Computed values

Formula	System	Theory	Remark	Result
gaseous RhCp(PMe3)⁻	doublet, anion of: (cyclopentadienyl)(trimethylphosphine)rhodium	ωB97X-D3(BJ)	-	Hirshfeld charge q(Rh) -0.08 e; total Hirshfeld charge of the cyclopentadienyl group -0.67 e; Hirshfeld charge on the trimethylphosphine ligand -0.26 e; Hirshfeld spin density on Rh 0.80; Hirshfeld spin population of the cyclopentadienyl (Cp) group 0.12; sum of Hirshfeld atomic spin populations over the PMe3 ligand 0.09
gaseous Rh(OAc)⁺	doublet, cation of: (acetato)rhodium	ωB97X-D3(BJ)	-	Hirshfeld charge q(Rh) 0.88 e; Hirshfeld charge on the acetato ligand 0.13 e; Hirshfeld spin density on Rh 0.99; Hirshfeld spin population on the acetato ligand 0.01
gaseous Rh(hfac)⁻	doublet, anion of: (hexafluoroacetylacetonato)rhodium	ωB97X-D3(BJ)	-	Hirshfeld charge q(Rh) 0.11 e; Hirshfeld charge on the hexafluoroacetylacetonato ligand -1.11 e; Hirshfeld spin density on Rh 1.55; Hirshfeld spin population on the hexafluoroacetylacetonato ligand -0.55
gaseous Rh(C5Me5)⁺	doublet, cation of: (pentamethylcyclopentadienyl)rhodium	ωB97X-D3(BJ)	-	Hirshfeld charge q(Rh) 0.48 e; Hirshfeld charge on the pentamethylcyclopentadienyl ligand 0.52 e; Hirshfeld spin density on Rh 0.73; Hirshfeld spin population on the pentamethylcyclopentadienyl ligand 0.27
gaseous RhBr	name: rhodium monobromide	ωB97X-D3(BJ)	-	Hirshfeld charge q(Rh) 0.37 e; Hirshfeld charge q(Br) -0.37 e; Hirshfeld spin density on Rh 1.94; Hirshfeld spin density on Br 0.06
gaseous RhCp(OH2)⁻	quartet, in loosely held pieces, anion of: aqua(cyclopentadienyl)rhodium	ωB97X-D3(BJ)	-	Hirshfeld charge q(Rh) -0.29 e; Hirshfeld spin density on Rh 2.52
gaseous RhMe(CO)4⁺	doublet, cation of: tetracarbonyl(methyl)rhodium	ωB97X-D3(BJ)	-	Hirshfeld charge q(Rh) 0.38 e; total Hirshfeld charge of the methyl group -0.04 e; lowest carbonyl ligand Hirshfeld charge q(CO) 0.15 e; most positive carbonyl ligand charge (Hirshfeld) 0.17 e; Hirshfeld spin density on Rh 0.75; integrated Hirshfeld spin density on the methyl group 0.03
gaseous Rh(CO)	name: carbonylrhodium	ωB97X-D3(BJ)	-	Hirshfeld charge q(Rh) 0.14 e; charge on the carbonyl ligand from Hirshfeld population analysis -0.14 e; Hirshfeld spin density on Rh 1.03; Hirshfeld spin density on the CO ligand -0.03
gaseous RhMe3⁻	doublet, anion of: trimethylrhodium	ωB97X-D3(BJ)	-	Hirshfeld charge q(Rh) 0.12 e; minimum Hirshfeld partial charge on any one CH3 ligand -0.42 e; most positive sum of stockholder (Hirshfeld) atomic charges over one methyl ligand -0.29 e; Hirshfeld spin density on Rh 0.83; lowest Hirshfeld ligand spin population ρ_s(CH3) 0.00; highest Hirshfeld spin population on one methyl ligand 0.09
gaseous RhF2Cl⁻	doublet, anion of: chlorodifluororhodium	ωB97X-D3(BJ)	a ground state's spin is unsure	Hirshfeld charge q(Rh) 0.27 e; Hirshfeld net atomic charge on each fluorine -0.42 e; Hirshfeld charge q(Cl) -0.42 e; Hirshfeld spin density on Rh 0.88; Hirshfeld spin population on each F atom 0.06; Hirshfeld spin density on Cl -0.01
gaseous RhCp(CO)(PMe3)⁻	doublet, anion of: carbonyl(cyclopentadienyl)(trimethylphosphine)rhodium	ωB97X-D3(BJ)	the ion is at best metastable	Hirshfeld charge q(Rh) 0.07 e; total Hirshfeld charge of the cyclopentadienyl group -0.64 e; charge on the carbonyl ligand from Hirshfeld population analysis -0.38 e; Hirshfeld charge on the trimethylphosphine ligand -0.06 e; Hirshfeld spin density on Rh 0.52; Hirshfeld spin population of the cyclopentadienyl (Cp) group 0.18
gaseous RhF2Cl	name: chlorodifluororhodium	ωB97X-D3(BJ)	-	Hirshfeld charge q(Rh) 0.65 e; Hirshfeld net atomic charge on each fluorine -0.25 e; Hirshfeld charge q(Cl) -0.15 e; Hirshfeld spin density on Rh 1.50; Hirshfeld spin population on each F atom 0.20; Hirshfeld spin density on Cl 0.10
gaseous Rh(NH2)3⁻	doublet, anion of: triamidorhodium	ωB97X-D3(BJ)	-	Hirshfeld charge q(Rh) 0.13 e; lowest charge on any coordinated NH2 group from Hirshfeld population analysis -0.39 e; highest Hirshfeld charge on an NH2 ligand -0.35 e; Hirshfeld spin density on Rh 0.76; minimum Hirshfeld spin population on a single amido ligand 0.07; max. Hirshfeld spin on one NH2 ligand 0.09
gaseous RhHF2	name: difluorohydridorhodium	ωB97X-D3(BJ)	-	Hirshfeld charge q(Rh) 0.60 e; Hirshfeld charge q(H) 0.00 e; Hirshfeld net atomic charge on each fluorine -0.30 e; Hirshfeld spin density on Rh 1.65; Hirshfeld spin density on H -0.01; minimum Hirshfeld atomic spin population ρ_s(F) 0.17
gaseous RhBr(CO)2	name: bromodicarbonylrhodium	ωB97X-D3(BJ)	-	Hirshfeld charge q(Rh) 0.27 e; Hirshfeld charge q(Br) -0.29 e; lowest carbonyl ligand Hirshfeld charge q(CO) -0.01 e; most positive carbonyl ligand charge (Hirshfeld) 0.02 e
gaseous RhF(CO)3	name: tricarbonylfluororhodium	ωB97X-D3(BJ)	-	Hirshfeld charge q(Rh) 0.25 e; Hirshfeld charge q(F) -0.39 e; lowest carbonyl ligand Hirshfeld charge q(CO) -0.05 e; most positive carbonyl ligand charge (Hirshfeld) 0.09 e